Simulation summary

1. amorphous SiO₂ with 4.1 OH/nm², band of the Si-O stretch of OH bonded to Si (mixed with the motion of the slab's own bonds; the higher in wavenumber of 2 such; 2 modes per cell) at the reacting site after the step O-H* + Hf(NEtMe)4 → O-Hf(NEtMe)3* + HNEtMe, 1.5 nm² cell: r²SCAN+rVV10 (remark: not checked against measurements; one small patch, and a learned potential made the glass; the product may have lower forms) infrared intensity (per cell, field normal to the surface) 39 km/mol
2. F/ML-MoS₂ at 5.7 F per nm², 1.40 nm² cell: r²SCAN+rVV10 (remark: a rebuilt layer, which a real surface needn't reach; its electronic state is in doubt) mean Bader charge before the modification (surface Mo bonded to 1 F of the added atoms) 1.33 e, mean Bader charge after the modification (surface Mo bonded to 1 F of the added atoms) 1.51 e, mean length of the intact back bonds to S before the modification (surface Mo bonded to 1 F of the added atoms) 2.403 Å, mean length of the intact back bonds to S after the modification (surface Mo bonded to 1 F of the added atoms) 2.386 Å
3. clean Ru(0001), band of the Ru-O stretch of O bonded to Mo and Ru (mixed with the skeletal bend at Mo bonded to Cl, two O and three Ru; Mo-Cl stretch of Cl bonded to Mo; the higher in wavenumber of 2 such; one mode per cell) at the reacting site after the step MoO2Cl2 → MoO2Cl* + Cl*, 1.0 nm² cell: rev-vdW-DF2 (remark: such values missed their lab check in r2SCAN+rVV10; the product may have lower forms) harmonic wavenumber 418 cm-1
4. HZO (Pc, #7), substitutional fluorine impurity at the oxygen site neighboring a substitutional carbon impurity at the oxygen site (FO–CO), polar orthorhombic phase, Hf and Zr in alternate (001) planes, charge -3, on the O site with 2 Hf at 2.12 to 2.24 Å and 2 Zr at 2.15 to 2.26 Å and the O site with 2 Hf at 2.04 to 2.13 Å and 1 Zr at 2.17 Å, atom: C with 2 Hf at 2.10 to 2.11 Å, 2 Zr at 2.11 to 2.13 Å and 3 O at 2.66 to 2.72 Å, part of the defect: PBEsol ΔSCF on r²SCAN geometries (remark: such values missed their lab check) core-level C 1s binding-energy shift (relative to C on O's site at charge -2) -0.02 eV